[PBEsol on HSE06 geometries] wurtzite AlN, Re on the Al site (ReAl), charge -1, spin 5/2, about C3v symmetry, nucleus: Re with 4 N at 2.09 to 2.15 Å, part of the defect and with the most spin (remark: transition-metal guests' couplings missed their lab check; the orbital term is left out, and may be large): anisotropic ¹⁸⁷Re hyperfine constant b (A∥ = a + 2b) = -2.78 MHz
[r2SCAN on HSE06 geometries] quartz (SiO₂) (P3₂21, trigonal), Re on the Si site (ReSi), charge +1, spin 1, about C2 symmetry, nucleus: Re with 4 O at 1.82 to 1.83 Å, part of the defect and with the most spin (remark: transition-metal guests' couplings missed their lab check; the orbital term is left out, and may be large): anisotropic ¹⁸⁷Re hyperfine constant b (A∥ = a + 2b) = -31.5 MHz